We ran LC-ωPBE-D3(BJ)/SMD//B3LYP-D4 on Si–Ge bond scission in aqueous SiH3-GeH3, a molecular model of SiGe, by H2O with the aid of NH3 (reactants plus 3 explicit H2O, etchant conc. 1 M, direct non-adduct route) (remark: this method missed its lab check; ωB97M-V's barriers for Ge and SiGe are far above those from measured etch rates) and found that its Gibbs free energy barrier at 25 °C (largest rise from the reactants or any preceding minimum) is 74.4 kJ/mol and its log10 of the per-bond transition state theory rate in s⁻¹ at 25 °C in 1 M etchant is -0.2.
We ran DLPNO-CCSD(T)/CBS//B3LYP-D4 plus ωB97M-V/SMD solvation on OH⁻-induced cleavage of the Si-C bond of SiF3-CH2OH in water (cluster model of an as-deposited or plasma-treated low-k film) (associative attack at 1 molar etchant, with 3 more water molecules included explicitly) (remark: this method missed its lab check) and found that its Gibbs free energy barrier at 25 °C (largest rise from the reactants or any preceding minimum) is 148.0 kJ/mol and its log10 of the per-bond transition state theory rate in s⁻¹ at 25 °C in 1 M etchant is -13.1.
We ran r²SCAN-D4/SMD//B3LYP-D4 on the aqueous cleavage of the Si-C bond of Si(OH)2-CH2 in the ring Si(OH)2CH2(SiH2CH2) (a cluster model of SiC or SiCO) by acid hydrolysis with H3O⁺ (3 further explicit waters, etchant at 1 mol/L, direct path with no adduct) (remark: this method missed its lab check; probably too high, as the hydronium must stay beside the bond) and found that its Gibbs free energy barrier at 25 °C (largest rise from the reactants or any preceding minimum) is 98.1 kJ/mol and its log10 of the per-bond transition state theory rate in s⁻¹ at 25 °C in 1 M etchant is -4.4.
When aqueous H2O2 oxidation of Si(OH)F2-CH2SiH3 at its Si-C bond (cluster model of SiC or SiCO) (stepwise oxidative pathway, 1 M etchant, 3 added explicit waters) is calculated with PBE0-D3(BJ)/SMD//B3LYP-D4 (remark: this method missed its lab check), the Gibbs free energy barrier at 25 °C (largest rise from the reactants or any preceding minimum) is 118.8 kJ/mol and the log10 of the per-bond transition state theory rate in s⁻¹ at 25 °C in 1 M etchant is -8.0.
When In–N bond cleavage in InF2(H2O)-NHIn(OH)2(H2O) (a cluster model of InN) by HF2⁻ in aqueous solution (pathway with the entering group first bound to the metal, at 1 M etchant with 3 more explicit waters) is calculated with r²SCAN-D4/SMD//B3LYP-D4 (remark: this method missed its lab check; the metal has fewer neighbors than in many solids, so may react far more easily than its film; the metal may hold too few waters; ωB97M-V's barriers on metals are below measured ones; forms with a further bridge, which can be much lower, were left out), the Gibbs free energy barrier at 25 °C (largest rise from the reactants or any preceding minimum, including off-path minima) is 68.6 kJ/mol and the log10 of the per-bond transition state theory rate in s⁻¹ at 25 °C in 1 M etchant is 0.8.
We ran ωB97M-V/C-PCM//B3LYP-D4 on the aqueous cleavage of the Zr-O bond of Zr(OH)F2-OZr(OH)3 (a cluster model of ZrO2) by HCl (3 further explicit waters, etchant at 1 mol/L, its parts already together, a path on which the metal first binds the new group) (remark: this method missed its lab check; the metal has fewer neighbors than in many solids, so may react far more easily than its film; the metal may hold too few waters; ωB97M-V's barriers on metals are below measured ones; forms with a further bridge, which can be much lower, were left out) and found that its Gibbs free energy barrier at 25 °C (largest rise from the reactants or any preceding minimum) is 61.6 kJ/mol and its log10 k (Eyring, per bond, k in s⁻¹, 25 °C, 1 M preassociated etchant) is 2.0.
When the Si-O bond cleavage of cluster Si(CF3)(OH)2-OSiH3 (modelling a low-k film or a silane monolayer) by aqueous H3PO4 (3 additional explicit waters, etchant concentration 1 mol/L, associative mechanism, alternative to the lowest-energy path located) is calculated with ωB97M-V/C-PCM//B3LYP-D4 (remark: this method missed its lab check), the Gibbs free energy barrier at 25 °C (largest rise from the reactants or any preceding minimum) is 46.7 kJ/mol.
When the OH⁻-induced splitting of the Si–N bond of the water-solvated silicon nitride cluster SiF3-N(SiH3)2 (no further explicit waters, etchant at 1 mol/L, associative path) is calculated with r²SCAN-D4/SMD//B3LYP-D4 (remark: this method missed its lab check; with so few waters the barrier may be far off; ωB97M-V's Si-N barriers are far below those from measured etch rates), the Gibbs free energy barrier at 25 °C (largest rise from the reactants or any preceding minimum) is 86.9 kJ/mol and the log10 of the per-bond transition state theory rate in s⁻¹ at 25 °C in 1 M etchant is -2.4.
We ran ωB97M-V/SMD//B3LYP-D4 on Si–O bond cleavage by H3PO4 in the low-k organosilicate cluster model Si(CH3)(OH)2-OSiH3 in aqueous solution (1 further explicit water, etchant at 1 mol/L, associative path) (remark: this method missed its lab check) and found that its Gibbs free energy barrier at 25 °C (largest rise from the reactants or any preceding minimum) is 90.6 kJ/mol, its log10 of the per-bond transition state theory rate in s⁻¹ at 25 °C in 1 M etchant is -3.1 and its log10 of the bimolecular Eyring rate constant per bond (L mol⁻¹ s⁻¹, 25 °C, dilute limit) is -3.1.
When the Ge wet-etch step modeled by Ge-Ge cleavage of the Ge(GeH3)(OH)2-GeH3 cluster with HF in water (4 additional explicit waters, etchant concentration 1 mol/L, associative mechanism, alternative to the lowest-energy path located) is calculated with PBE0-D3(BJ)/SMD//B3LYP-D4 (remark: this method missed its lab check; the vibrations don't confirm a saddle; ωB97M-V's barriers for Ge and SiGe are far above those from measured etch rates), the Gibbs free energy barrier at 25 °C (largest rise from the reactants or any preceding minimum) is 133.4 kJ/mol.
When the aqueous cleavage of the Si-O bond of Si-OH at a corner of the cube Si8O12, whose other corners bear H (a cluster model of SiO2) by acid hydrolysis with H3O⁺ (3 further explicit waters, etchant at 1 mol/L, associative path) is calculated with LC-ωPBE-D3(BJ)/SMD//B3LYP-D4 (remark: this method missed its lab check; probably too high, as the hydronium must stay beside the bond), the Gibbs free energy barrier at 25 °C (largest rise from the reactants or any preceding minimum) is 92.5 kJ/mol and the log10 of the per-bond transition state theory rate in s⁻¹ at 25 °C in 1 M etchant is -3.4.
We ran r²SCAN-D4/SMD//B3LYP-D4 on aqueous peracetic acid oxidizing the Si-Si bond of the SiGe model cluster SiF3-Si(GeH3)3 (stepwise oxidative pathway, 1 M etchant, 3 added explicit waters) (remark: this method missed its lab check) and found that its Gibbs free energy barrier at 25 °C (largest rise from the reactants or any preceding minimum) is 33.2 kJ/mol and its log10 of the per-bond transition state theory rate in s⁻¹ at 25 °C in 1 M etchant is 7.0.
When the wet chemical oxidation of the Si-Si bond in silicon (cluster model SiH(SiH3)2-SiH3) by aqueous HO2⁻ (stepwise oxidative pathway, 1 M etchant, 6 added explicit waters) is calculated with LC-ωPBE-D3(BJ)/SMD//B3LYP-D4 (remark: this method missed its lab check), the Gibbs free energy barrier at 25 °C (largest rise from the reactants or any preceding minimum) is 94.8 kJ/mol and the log10 of the per-bond transition state theory rate in s⁻¹ at 25 °C in 1 M etchant is -3.8.
We ran ωB97M-V/SMD//B3LYP-D4 on Si–O bond cleavage in SiF3-OZr(OH)3 (zirconium silicate cluster model) by HF in aqueous solution (associative attack at 1 molar etchant, with 3 more water molecules included explicitly) (remark: this method missed its lab check; the metal has fewer neighbors than in many solids, so may react far more easily than its film; the metal may hold too few waters; forms with a further bridge, which can be much lower, were left out) and found that its Gibbs free energy barrier at 25 °C (largest rise from the reactants or any preceding minimum) is 44.6 kJ/mol and its log10 of the per-bond transition state theory rate in s⁻¹ at 25 °C in 1 M etchant is 5.0.
When the aqueous oxidation of the Si-Si bond of SiH-Si at a corner of a ten-atom cage cut from silicon and capped with H, as on a (111) face (a cluster model of silicon) by peracetic acid with HF (+3 explicit H2O, [preassociated etchant] = 1 M, stepwise oxidation) is calculated with r²SCAN-D4/SMD//B3LYP-D4 (remark: this method missed its lab check), the Gibbs free energy barrier at 25 °C (largest rise from the reactants or any preceding minimum) is 99.7 kJ/mol and the log10 k (Eyring, per bond, k in s⁻¹, 25 °C, 1 M preassociated etchant) is -4.7.
We ran ωB97M-V/C-PCM//B3LYP-D4 on the HF-mediated oxidation of the Si-Si linkage of cluster SiH2F-SiH3 (silicon model) by peracetic acid in H2O (+3 explicit H2O, [preassociated etchant] = 1 M, stepwise oxidation) (remark: this method missed its lab check) and found that its Gibbs free energy barrier at 25 °C (largest rise from the reactants or any preceding minimum) is 88.1 kJ/mol and its log10 k (Eyring, per bond, k in s⁻¹, 25 °C, 1 M preassociated etchant) is -2.6.
We ran LC-ωPBE-D3(BJ)/SMD//B3LYP-D4 on the cleavage of the Si–H bond in the silicon cluster model Si(SiH3)3–H by HF in aqueous solution (1 additional explicit water molecule(s), etchant 1 mol/L, direct mechanism without adduct) (remark: this method missed its lab check) and found that its Gibbs free energy barrier at 25 °C (largest rise from the reactants or any preceding minimum) is 162.8 kJ/mol and its log10 of the per-bond transition state theory rate in s⁻¹ at 25 °C in 1 M etchant is -15.7.
We ran ωB97M-V/C-PCM//B3LYP-D4 on the aqueous reaction of water with the GeS2 model cluster GeH2(OH)-SGeH3 that breaks the Ge–S bond (competing associative path, not the lowest found, 3 extra explicit waters, pure water) (remark: this method missed its lab check; rough, as a constrained structure stands in for a saddle) and found that its Gibbs free energy barrier at 25 °C (largest rise from the reactants or any preceding minimum) is 98.8 kJ/mol.
We ran DLPNO-CCSD(T)/CBS//B3LYP-D4 plus ωB97M-V/SMD solvation on Si–Ge bond cleavage in SiH2(GeH3)-GeH3 (a cluster model of SiGe) by OH⁻ in aqueous solution (no further explicit waters, etchant at 1 mol/L, an alternative to the lowest path found, direct path with no adduct) (remark: this method missed its lab check; with so few waters the barrier may be far off; ωB97M-V's barriers for Ge and SiGe are far above those from measured etch rates) and found that its Gibbs free energy barrier at 25 °C (largest rise from the reactants or any preceding minimum) is 35.8 kJ/mol.
We ran ωB97M-V/SMD//B3LYP-D4 on the OH⁻-mediated scission of the Si–O bond of the SiO2 cluster model Si(OSiH3)2(OH)-OH in water (associative attack at 1 molar etchant, with 3 more water molecules included explicitly) (remark: this method missed its lab check) and found that its Gibbs free energy barrier at 25 °C (largest rise from the reactants or any preceding minimum) is 56.0 kJ/mol, its log10 of the per-bond transition state theory rate in s⁻¹ at 25 °C in 1 M etchant is 3.0 and its log10 of the bimolecular Eyring rate constant per bond (L mol⁻¹ s⁻¹, 25 °C, dilute limit) is 5.5.
We ran LC-ωPBE-D3(BJ)/SMD//B3LYP-D4 on aqueous HO2⁻ oxidizing the Si-Si bond of the silicon model cluster SiH3-SiH3 (no additional explicit water molecules, 1 M etchant, stepwise oxidation) (remark: this method missed its lab check; with so few waters the barrier may be far off) and found that its Gibbs free energy barrier at 25 °C (largest rise from the reactants or any preceding minimum) is 38.9 kJ/mol and its log10 of the per-bond transition state theory rate in s⁻¹ at 25 °C in 1 M etchant is 6.0.
We ran ωB97M-V/C-PCM//B3LYP-D4 on the aqueous oxidation of the Si-Ge bond of SiH(OH)2-GeH3 (a cluster model of SiGe) by H2O2 with HCl (3 further explicit waters, etchant at 1 mol/L, its parts already together, multistep oxidation) (remark: this method missed its lab check; ωB97M-V's barriers for Ge and SiGe are far above those from measured etch rates) and found that its Gibbs free energy barrier at 25 °C (largest rise from the reactants or any preceding minimum) is 77.7 kJ/mol and its log10 k (Eyring, per bond, k in s⁻¹, 25 °C, 1 M preassociated etchant) is -0.8.
We ran r²SCAN-D4/SMD//B3LYP-D4 on the oxidation of the Ge-Ge bond in the SiGe cluster model Ge(GeH3)(SiH3)(OH)-GeH3 by aqueous H2O2 (etchant conc. 1 M, single-step oxidation, 3 added explicit H₂O) (remark: this method missed its lab check; another saddle is lower in this method; a lower path may exist; ωB97M-V's barriers for Ge and SiGe are far above those from measured etch rates) and found that its Gibbs free energy barrier at 25 °C (largest rise from the reactants or any preceding minimum) is 108.9 kJ/mol and its log10 of the per-bond transition state theory rate in s⁻¹ at 25 °C in 1 M etchant is -6.3.
When the oxidation of the Ge–Si bond in the SiGe cluster model Ge(SiH3)3-SiH3 by ClO⁻ in water (explicit solvation by 3 further H2O, 1 mol/L etchant, a pathway other than the lowest identified, oxidation proceeding in one step) is calculated with ωB97M-V/C-PCM//B3LYP-D4 (remark: this method missed its lab check; only the oxidant's O transfer was searched, and its Cl transfer may be much faster; ωB97M-V's barriers for Ge and SiGe are far above those from measured etch rates), the Gibbs free energy barrier at 25 °C (largest rise from the reactants or any preceding minimum) is 53.4 kJ/mol.